Calculated properties

The etch step (*N)2(*NH)SiBr + H2O(g) → (*N)2SiBr(OH)···*NH2 (H2O adding across the Si-N back bond (to *NH)) on β-Si3N4(0001) with 6.0 NH2 and 6.0 NH per nm² (1.50 nm² cell) was studied in rev-vdW-DF2//r2SCAN+rVV10 (remark: not checked against measurements; other bonds change too; the product isn't quite the equation's), where its ΔE (separated reactants → product) equals -1.05 eV.
Br on As's site in zinc-blende InAs [F-43m] was studied in HSE06, where its r_min(Br–In), charge state q = +2 equals 2.91 angstrom and its Br displacement from the ideal lattice site, charge state +2 equals 0.05 angstrom.
a Ge dangling bond back-bonded to three Ge atoms near the GeO₂/Ge(001) interface (distance from interface 2 into the Ge: 1.4 Å) was studied in HSE06 (remark: one site in one model), where its net spin magnetic moment in charge state +1 equals 0.00 μ_B, its shortest bond length of the Ge atom, to Ge, charge state +1 equals 2.48 angstrom and its partial charge of the germanium atom from intrinsic atomic orbitals, charge state +1 equals 0.35 e.
dmap adsorbed on Ni/Si-terminated NiSi(111) (dmap: 1-dimethylamino-2-propoxide) was studied in rev-vdW-DF2 (remark: this method missed its lab check), where its formation energy relative to CH₄(g), H₂O(g), NH₃(g) and H₂(g) equals 2.39 eV.
A Si atom (bonded to 4 Si at 2.35 to 2.40 Å; 1.6 Å into the Si from the Si/SiO2 interface at the channel's upper face) in a stack of HfO₂/nitrided-SiO₂ gate stack on Si(001) was studied in HSE06 ΔSCF (remark: atoms' shifts narrowly missed their lab check; one small model of the interface; the frozen core made Si's shifts 12% too large in test molecules), where its Si 2p binding energy shift relative to the average inside the Si layer equals -0.04 eV.
Within scalar-relativistic CCSD(T), a free pair of neutral argon and tellurium atoms (lowest state found, referenced to the free atoms) (remark: not checked against measurements) is found to have an interaction energy at a separation of 1.5 Å of 25.39 eV, an interaction energy at a separation of 1.6 Å of 17.20 eV, an interaction energy at a separation of 1.8 Å of 8.027 eV, an interaction energy at a separation of 2 Å of 3.947 eV, an interaction energy at a separation of 2.2 Å of 2.171 eV and an interaction energy at a separation of 2.4 Å of 1.432 eV.
the formation of Al(OH)₃(H₂O) and HfCl(OH)₃ from HCl and Hf(OH)₃(OAl(OH)₂(H₂O)) in an aqueous medium (un-ionized molecules at 1 M in pure water, without explicit solvation) was studied in ωB97M-V/C-PCM//B3LYP-D4 (remark: checked against only a few measurements), where its free-energy change ΔG from reactants to products at 25 °C equals -24.8 kJ/mol.
the elementary step Al(N(CH₃)₂)2Cl* → Al(N(CH₃)₂)2* + Cl* over the Al–Co-terminated (110) surface of CoAl was studied in optB88-vdW//rev-vdW-DF2 (remark: this method puts whole depositions too far uphill), where its energy of reaction with all species adsorbed separately equals 0.18 eV.
A Hf atom (bonded to 4 Br, and to 2 O of the surface) of intact adsorbed HfBr4 on hydroxylated (1̄11) face of monoclinic-phase HfO₂ bearing 2.3 terminal and 2.3 bridging OH groups per square nanometer (surface coverage 0.76 nm⁻²) was studied in HSE06 ΔSCF on r2SCAN+rVV10 geometries (remark: its lab check passed, but had no case like this; its calibration, in a metal, may not carry over; at best metastable, as a reacted form is lower; a bond of the surface opens; less sure for a transition metal in a compound), where its Hf 4f7/2 XPS peak position on a binding-energy scale zeroed at the adsorbate-free surface's vacuum level and calibrated with one measured line equals 22.13 eV.
(Mg, Hf)-codoped w-Al₀.₇₅Sc₀.₂₅N with Mg on 8.33% and Hf on 8.33% of cation sites (single-domain, fully relaxed Al₂₈Sc₁₂Hf₄Mg₄N₄₈ supercell, one special quasi-random structure) was studied in r2SCAN (remark: not checked against measurements), where its C11 equals 295 GPa, its C12 equals 143 GPa, its C13 equals 130 GPa, its C33 equals 194 GPa and its C44 equals 100 GPa.
An interstitial H atom in 4H-silicon carbide [P6₃mc] was studied in r2SCAN with HSE06 band edges (remark: a lower state may be missing; the host's gap may be too narrow), where its charge-state transition level (+/-) referenced to the VBM equals 1.82 eV and its charge-state transition level (+/-) under the CBM equals 1.32 eV.
An In atom (bonded to 5 O at 2.09 to 2.18 Å) (the higher in coupling of 2 such) in a-In–Ga–Zn–O with cation ratio In:Ga:Zn = 2:1:3 (quenched, defect-free, sample ID 2) was studied in r2SCAN (remark: such values missed their lab check, which had only other elements; a learned potential made the glass), where its ¹¹⁵In quadrupolar coupling constant C_Q equals 212 MHz and its electric-field-gradient (EFG) asymmetry η equals 0.53.
Within LDA on r2SCAN geometries, slip by 1/2[1-11] on (110) in nickel monoaluminide [Pm3̄m] (3% out-of-plane tensile strain, with work against the resulting constant stress counted in the energy) (remark: not checked against measurements) is found to have an unstable stacking energy, atoms relaxed only perpendicular to the fault plane of 776 mJ/m² and a generalized stacking fault energy (GSFE) at the end of the slip path, relaxed only normal to the fault plane of 699 mJ/m².
Within B2GP-PLYP-D3(BJ)//ωB97X-D3(BJ), the gas-phase dissociative ionization e⁻ + WO2(OH)(OtBu) → WO2(OtBu) + OH⁺ + 2 e⁻ (remark: not checked against measurements) is found to have a thermochemical threshold Eth(0 K) of 18.09 eV.
Within BEEF-vdW on rev-vdW-DF2 geometries, an ordered monolayer of the thiol C11H24S (R-SH → RS* + ½ H2, R = undecyl) on clean Co(0001) (coverage 3.81 molecules nm⁻², 1 per surface cell) (remark: not checked against measurements) is found to have a per-molecule reaction energy ΔEr (from the uncoated surface and gaseous reactant, ΔEr < 0 favorable) of -1.89 eV and a WF of the uncoated surface of 5.14 eV.
An O atom (bonded to 1 Ga and 2 Zn; 3.81 Å from the defect) at interstitial H (charge +1; as a hydroxyl; nearest metals In at 2.4 Å, Zn at 2.5 Å, Zn at 2.6 Å, In at 2.6 Å and Ga at 2.7 Å) in am-InGaZnO₄ was studied in r2SCAN (remark: such values missed their lab check; a learned potential made the glass; the sign means little, as η is near 1), where its electric quadrupole coupling constant C_Q of the O-17 nucleus equals 2.42 MHz and its electric-field-gradient (EFG) asymmetry η equals 0.90.
Within r2SCAN, interstitial H near the Si₃N₄/Si(001) interface (0.3 Å into Si from interface 2, 1 N bond(s) at q = +1, 1 Si bond(s) at q = -1) (remark: one site in one model; the same calculation in HSE06 missed its lab check) is found to have a +1/-1 CTL with respect to the VBM of Si of 0.27 eV.
ZrCp(NMe2)3 adsorbed on Si(110), with one H on each top Si atom (molecularly adsorbed at 0.80 per nm²) was studied in ωB97M-V//r2SCAN+rVV10 (remark: not checked against measurements), where its adsorption energy (negative if bound) equals -0.73 eV.
the reaction SiCl* → Cl* + Si* on Si-terminated TaSi2(10-12) was studied in harmonic transition-state theory on RPBE//rev-vdW-DF2 (remark: DFT didn't follow the whole path), where its log10 of the forward rate constant in s⁻¹ at 200 °C equals 3.2, its log10 of the forward rate constant in s⁻¹ at 300 °C equals 4.8, its log10 of the forward rate constant in s⁻¹ at 400 °C equals 5.9 and its 300 °C reverse rate constant per site at unit coverages, log10(k/s⁻¹) equals 5.3.
An O atom (in Cl3MoO; bonded to Mo) of the adsorbed product of the step MoOCl4 → MoOCl3* + Cl* on bare Mo(110) (coverage 0.89 per nm²) was studied in r2SCAN on r2SCAN+rVV10 geometries (remark: the product may have lower forms), where its initial-state Bader charge of O (no core hole) equals -0.80 e, its Q_Bader of O (final state, incl. core-hole charge) equals -0.61 e and its increase in the adsorbate's Bader electron population with the core hole (an overestimate of the charge transfer) equals 0.98.
Within PBEsol, (Mg, Ta)-codoped w-AlN with Mg on 16.7% and Ta on 8.33% of cation sites ((0001) epitaxial film, biaxial strain of 0%, alloy modelled by one Al₃₆Mg₈Ta₄N₄₈ SQS, spatially uniform P reversal passing through hexagonal BN-like layers) (remark: the same calculation in r2SCAN+rVV10 missed its lab check; real films switch at far lower fields) is found to have an Ec (intrinsic, max. path slope, forward) of 27.1 MV/cm and a backward intrinsic coercive field (maximum-slope estimate from the switching path) of 25.5 MV/cm.
Within TASK, missing O atom with N added, near the boundary of amorphous Al₂O₃ on amorphous In₃GaZn₂O₈ (within non-crystalline In₃GaZn₂O₈, 0.4 Å from interface no. 1) (remark: one site in one model; shallow levels aren't counted; the passivant doesn't stay bonded at the defect) is found to have a preferred charge state for a Fermi level at the valence band top of amorphous In₃GaZn₂O₈ of 2 e and a charge state of lowest formation energy at the conduction band minimum of amorphous In₃GaZn₂O₈ of -1 e.
Within rev-vdW-DF2, the dissociation of adsorbed Ti(NH)I₃ into adsorbed Ti(NH)I₂ and I on the N/Ti-terminated TiN(100) surface (remark: this method puts whole depositions too far uphill) is found to have an energy of reaction with all species adsorbed separately of 0.35 eV.
InP(110) slab, initially bare, with H surface coverage of 8.2 atoms per square nanometre (in-plane supercell area: 1.47 nm2) was studied in HSE06//r2SCAN+rVV10 (remark: r2SCAN+rVV10 missed its lab check on level shifts), where its valence-band maximum (VBM) of the upper half-slab on the absolute vacuum scale equals -5.51 eV and its lowest unoccupied state in the upper half of the slab, referenced to the vacuum level equals -3.46 eV.
An O atom (bonded to 4 Ga at 1.88 to 2.07 Å) in amorphous In-Ga-O with In:Ga = 1:2 (quenched, defect-free, sample ID 2) was studied in HSE06 on r2SCAN geometries (remark: such values missed their lab check; a learned potential made the glass), where its electric quadrupole coupling constant C_Q of the O-17 nucleus equals 2.01 MHz.
C-covered IrAl(110) (CsCl structure type), 7.9 C atoms nm⁻², random deposition followed by annealing (mean over 2 configurations, 101 Å² surface unit cell) was studied in r2SCAN (remark: not checked against measurements; a wider cell would probably scatter more), where its k∥-conserving fraction of electron reflection equals 0.78 and its proportion of electrons scattered into another band on reflection equals 0.12.
Within PBEsol, Pt on Ti's site in C54 TiSi2 [Fddd] (remark: not checked against measurements) is found to have a lowest eigenvalue of the elastic dipole tensor (positive for lattice expansion) of -3.4 eV, an intermediate eigenvalue of the elastic dipole tensor (positive for lattice expansion) of -2.0 eV and a highest principal component of the elastic dipole tensor, P_max (positive for expansion of the host) of 0.6 eV.
An Al atom occupying a Ga lattice site in zinc-blende gallium antimonide [F4̄3m] (electrically neutral) was studied in PBEsol (partly with r2SCAN force constants) + T-matrix and Boltzmann transport (remark: the same calculation in r2SCAN missed its lab check; the host's gap nearly or wholly closes in this functional), where its lattice thermal conductivity (LTC) with 1 × 10^17 defects/cm^3 at T = 300 K equals 29.9 W/(m K), its κL at 300 K with 1 × 10¹⁸ defects/cm³ equals 29.9 W/(m K), its 300 K lattice thermal conductivity at a defect density of 1E19 cm-3 equals 29.6 W/(m K), its lattice thermal conductivity κL (300 K, 1e20 defects/cm³) equals 26.8 W/(m K) and its 300 K lattice thermal conductivity at a defect density of 1E21 cm-3 equals 17.0 W/(m K).
*COOH → *CO₂ + *H on CoSi₂(111) (Si-terminated) was studied in harmonic transition-state theory on rev-vdW-DF2 (remark: this method missed its lab check on barriers), where its log10 of the forward rate constant in s⁻¹ at 200 °C equals 3.9, its log10 of the forward rate constant in s⁻¹ at 300 °C equals 5.6, its log10 of the forward rate constant in s⁻¹ at 400 °C equals 6.7 and its 300 °C reverse rate constant per site at unit coverages, log10(k/s⁻¹) equals 1.8.
I⁻ formation from gaseous CF₂I by electron-induced ion-pair dissociation, leaving CF₂⁺ was studied in PBE0-D3(BJ)//ωB97X-D3(BJ) (remark: not checked against measurements), where its thermochemical threshold Eth(0 K) equals 9.26 eV.
Within PBE0-D3(BJ), the gas-phase reaction Pt(CO)3(SMe2) → Pt(CO)2(SMe2) + CO is found to have a Pt-C bond length to the leaving ligand in the reactant of 1.925 angstrom, a Σ(Wiberg-Mayer bond orders) to the leaving ligand of 0.77, a reciprocal of the compliance constant of the bond that breaks of 243 N/m, a total Bader charge of the departing ligand in the reactant complex of -0.14 e and an electronic dissociation energy to frozen fragments of 178 kJ/mol.
the gas-phase reaction WOBr4 → WOBr3 + Br was studied in ωB97M-V//PBE0-D3(BJ), where its bond strength as the dissociation enthalpy at T = 298 K equals 178.0 kJ/mol, its reaction Gibbs free energy at 298 K and 1 bar equals 131 kJ/mol, its reaction Gibbs free energy at 500 K and 1 bar equals 99 kJ/mol and its reaction Gibbs free energy at 700 K and 1 bar equals 69 kJ/mol.